Task: estimate the DFT (r2SCAN) result for Hf$_{0.5}$Zr$_{0.5}$O$_2$ (polar orthorhombic Pca2₁) doped with Ca on 3.12% of the cation sublattice and charge-balanced by vacancies on 1.56% of O sites ((111) film, ε$_{xx}$ = ε$_{yy}$ = 0%, single SQS cell (Zr$_{16}$Hf$_{15}$CaO$_{63}$)) (remark: not checked against measurements).
Answer: theoretical band gap (counting any defect levels) 4.0 eV

Q: What does HSE06 on r2SCAN+rVV10 geometries give for planar-constrained hexagonal h-GaN with 8.33% of the cations replaced by Y (wz (0001) in-plane lattice, ε$_∥$ = +2%, 1 SQS, Ga$_{44}$Y$_4$N$_{48}$) (remark: this method missed its lab check)?
A: The theoretical band gap (counting any defect levels) is 2.8 eV.

Task: estimate the HSE06 on r2SCAN+rVV10 geometries result for t-phase HfO$_2$ (P42/nmc) with 25 cation % Zr filled layer by layer into adjacent cation planes stacked along [100] of the polar phase (no external stress, supercell composition Hf$_{24}$Zr$_8$O$_{64}$).
Answer: theoretical band gap (counting any defect levels) 6.1 eV

Task: estimate the HSE06 on r2SCAN+rVV10 geometries result for the P21/c monoclinic phase of ZrO$_2$ with Ti dopants occupying 6.25% of cation sites (Zr$_{30}$Ti$_2$O$_{64}$ SQS supercell, one configuration, matched to the polar phase's (111) plane at -2% biaxial strain, own lowest-energy orientation) (remark: not checked against measurements; the monoclinic phase is strongly distorted).
Answer: theoretical band gap (counting any defect levels) 5.0 eV

Q: What does HSE06 on r2SCAN+rVV10 geometries give for Sc-doped wurtzite AlN with Sc on 8.33% of cation sites ((0001)-oriented film at -1% biaxial strain, single Al$_{44}$Sc$_4$N$_{48}$ special quasirandom structure, lowest unconstrained polarization-switching path found for 48 formula units)?
A: The theoretical band gap (at the transition state) is 5.0 eV.

Q: What does hybrid DFT (HSE06) give for tetragonal (P42/nmc) ZrO$_2$:Y with Y at a cation-site fraction of 12.5% and compensating V_O at an O-site fraction of 3.12% (fully relaxed, single Zr$_{28}$Y$_4$O$_{62}$ SQS) (remark: not checked against measurements)?
A: The theoretical band gap (counting any defect levels) is 5.6 eV.

Task: estimate the HSE06 on r2SCAN+rVV10 geometries result for polar orthorhombic (Pca21) ZrO2 with uncompensated vacancies on 3.12% of the O sites ((111) film at -2% biaxial strain, Zr32O62 cell) (remark: not checked against measurements).
Answer: theoretical band gap (counting any defect levels) 2.3 eV

Q: What does HSE06 on r2SCAN+rVV10 geometries give for polar orthorhombic (space group No. 29) ZrO$_2$ with Ge on 6.25% of cation sites and uncompensated V_O on 1.56% of the O sublattice (unstressed, a single quasi-random Zr$_{30}$Ge$_2$O$_{63}$ supercell, uniform P reversal in which polar and spacer layers trade places)?
A: The theoretical band gap (at the transition state) is 3.7 eV.

Q: What does HSE06 on r2SCAN+rVV10 geometries give for tetragonal (P42/nmc) ZrO2 with Y on 6.25% of the cation sites and Nb on 6.25% of the cation sites (stress-free, one quasi-random Zr28Y2Nb2O64 cell) (remark: not checked against measurements)?
A: The theoretical band gap (counting any defect levels) is 4.9 eV.

Task: estimate the HSE06 on r2SCAN+rVV10 geometries result for polar orthorhombic (Pca21) Hf0.5Zr0.5O2 with Ga on 3.12% of the cation sites and Ta on 3.12% of the cation sites (stress-free, one quasi-random Hf15Zr15GaTaO64 cell, uniform polarization reversal through the tetragonal structure).
Answer: theoretical band gap (at the transition state) 5.6 eV

Task: estimate the HSE06 on r2SCAN+rVV10 geometries result for orthorhombic Pca2₁ HfO$_2$ with Zr on 75% of cation sites, the dopants ordered in consecutive neighbouring cation planes perpendicular to the polar phase's b axis (unclamped Zr$_{24}$Hf$_8$O$_{64}$ supercell, homogeneous polarization inversion via centrosymmetric Pbcm, O shifting across the cation planes).
Answer: theoretical band gap (at the transition state) 5.6 eV

Q: What does HSE06 on r2SCAN+rVV10 geometries give for planar-constrained hexagonal h-GaN with 33.3% of the cations replaced by Sc (wz (0001) in-plane lattice, ε$_∥$ = -1%, 1 SQS, Ga$_{32}$Sc$_{16}$N$_{48}$) (remark: this method missed its lab check)?
A: The theoretical band gap (counting any defect levels) is 3.4 eV.

Task: estimate the HSE06 on r2SCAN+rVV10 geometries result for ZrO$_2$ in the antipolar Pbca structure, dual-substituted on the cation sublattice with 6.25% Sc and 6.25% Nb (fully relaxed, single Zr$_{28}$Sc$_2$Nb$_2$O$_{64}$ SQS) (remark: not checked against measurements).
Answer: theoretical band gap (counting any defect levels) 4.7 eV

Task: estimate the HSE06 on r2SCAN+rVV10 geometries result for zinc blende GaN with Mg on 25% of the cation sites and Hf on 25% of the cation sites (stress-free, one quasi-random Ga24Mg12Hf12N48 cell) (remark: this method missed its lab check).
Answer: theoretical band gap (counting any defect levels) 2.7 eV

Task: estimate the r2SCAN+rVV10 result for a bilayer of WSSe (Se-W-S from the bottom) on WSSe (S-W-Se from the bottom) in AbA CbC stacking (registry given bottom first, anions in caps) (remark: not checked against measurements).
Answer: theoretical band gap 1.7 eV

Task: estimate the HSE06 on r2SCAN+rVV10 geometries result for Zr-doped polar orthorhombic HfO$_2$ (Pca2₁) with Zr on 75% of cation sites (stress-free, one Zr$_{24}$Hf$_8$O$_{64}$ SQS, homogeneous ferroelectric reversal along the tetragonal-mediated path).
Answer: theoretical band gap (at the transition state) 5.9 eV

Q: What does HSE06 on r2SCAN+rVV10 geometries give for C-doped orthorhombic Pbcn Hf$_{0.5}$Zr$_{0.5}$O$_2$ with 6.25% of cation sites doped (fully relaxed, single Hf$_{15}$Zr$_{15}$C$_2$O$_{64}$ SQS) (remark: not checked against measurements)?
A: The theoretical band gap (counting any defect levels) is 5.7 eV.

Q: What does HSE06 on r2SCAN+rVV10 geometries give for polar orthorhombic (Pca21) Hf0.5Zr0.5O2 with Ce on 6.25% of the cation sites ((111) film at 0% biaxial strain, one quasi-random Hf15Zr15Ce2O64 cell, uniform polarization reversal through the tetragonal structure)?
A: The theoretical band gap (at the transition state) is 4.2 eV.

Q: What does HSE06 on r2SCAN+rVV10 geometries give for AlN:Ca,O (layered hexagonal, planarity enforced, Ca = 4.17% of cations, O = 4.17% of anions) (fully relaxed, single Al$_{46}$Ca$_2$N$_{46}$O$_2$ SQS) (remark: this method missed its lab check)?
A: The theoretical band gap (counting any defect levels) is 4.4 eV.

Task: estimate the HSE06 on r2SCAN+rVV10 geometries result for o-HfO$_2$ (Pca2₁, polar) ((101) film, +1% biaxial strain, homogeneous switching with exchange of the polar and spacer layers).
Answer: theoretical band gap (at the transition state) 6.6 eV

Q: What does HSE06 on r2SCAN+rVV10 geometries give for 5L-MoSe$_2$ in the AbA-BcB-AbA-BcB-AbA configuration (registry given bottom first, anions in caps) (remark: not checked against measurements)?
A: The theoretical band gap is 1.5 eV.

Q: What does hybrid DFT (HSE06) give for tetragonal (P42/nmc) HfO$_2$:Eu with Eu at a cation-site fraction of 6.25% and compensating V_O at an O-site fraction of 1.56% (fully relaxed, single Hf$_{30}$Eu$_2$O$_{63}$ SQS) (remark: not checked against measurements; the tetragonal cell is distorted, and is tetragonal only on average; 4f levels left out)?
A: The theoretical band gap (counting any defect levels) is 6.1 eV.

Task: estimate the r2SCAN+rVV10 result for a single layer of SnS-type SnSe (armchair lattice constant changed by +4%, zigzag unchanged, internal coordinates relaxed from a polar input structure) (remark: not checked against measurements).
Answer: theoretical band gap 1.5 eV

Task: estimate the DFT (PBEsol) result for zinc blende AlN with Zr on 18.8% of the cation sites and compensating vacancies on 6.25% of the cation sites (stress-free, one quasi-random Al36Zr9N48 cell) (remark: the same calculation in HSE06 missed its lab check).
Answer: theoretical band gap (counting any defect levels) 1.4 eV